Calculated properties

When HF(ads) → F(ads) + H(ads) on Mo(110) with 10.7 F atoms per nm² preadsorbed (lateral cell area: 1.12 nm²) is calculated with harmonic transition-state theory on optB88-vdW//rev-vdW-DF2 (remark: the same calculation in rev-vdW-DF2 missed its lab check on clean surfaces' barriers; the layer has a lower arrangement that the search missed; the layer rearranges into a higher form than its reference, and a lower one may exist; any barrier to entering the layer is left out), the log10 of the reaction probability per collision from the gas (300 °C, if the layer doesn't block it) is -1.4.
We ran harmonic transition-state theory on optB88-vdW//rev-vdW-DF2 on the reaction NH3* → NH2* + H* on Ru(0001) precovered with 1.9 chd per nm² (1.59 nm² cell, chd: 1,3-cyclohexadiene) (remark: the same calculation in rev-vdW-DF2 missed its lab check on clean surfaces' barriers; any barrier to entering the layer is left out) and found that its log10 of the reaction probability per collision from the gas (300 °C, if the layer doesn't block it) is -3.2.
When the reaction BH3* → BH2* + H* on Rh(111) precovered with 1.3 acac per nm² (1.57 nm² cell, acac: acetylacetonate) is calculated with harmonic transition-state theory on RPBE//rev-vdW-DF2 (remark: any barrier to entering the layer is left out), the log10 of the reaction probability per collision from the gas (300 °C, if the layer doesn't block it) is 0.0.